Simulation summary

DFT-PBE run on RbAuTe [P6_3/mmc, #194] finished: density = 6.44 g/cm³, energy above competing phases = 9 meV/atom, cohesive energy = 2.76 eV/atom, states at Fermi level = 0.03 per eV per atom
DFT-PBE run on Tm4Nb2O11 [Cm] finished: density = 8.12 g/cm³, energy above competing phases = 39 meV/atom
DFT-PBE run on AlB2-type gadolinium diboride finished: density = 8.00 g/cm³, cohesive energy = 5.87 eV/atom, states at Fermi level = 0.45 per eV per atom [lab value: density 7.92 g/cm³ (hexagonal)]
r²SCAN+U run on CaFeF6 [Cc, #9] finished: density = 3.16 g/cm³
DFT (r2SCAN) run on MoRu3Ga2 [P-3m1] finished: density = 10.69 g/cm³, energy above competing phases = 22 meV/atom, cohesive energy = 5.30 eV/atom, states at Fermi level = 0.198 per eV per atom
DFT (r2SCAN) run on LiMo3Te3 [P6_3/m, #176] finished: density = 6.70 g/cm³, cohesive energy = 4.06 eV/atom
r²SCAN+rVV10 run on Li2CdGeS4 [Pmn2_1, #31] finished: density = 3.24 g/cm³, energy above competing phases = -11 meV/atom, cohesive energy = 3.61 eV/atom
DFT (r2SCAN) run on Hf3Zr4Co2B10 [Cmmm, #65], without spin polarization finished: density = 8.67 g/cm³, cohesive energy = 6.82 eV/atom, states at Fermi level = 0.30 per eV per atom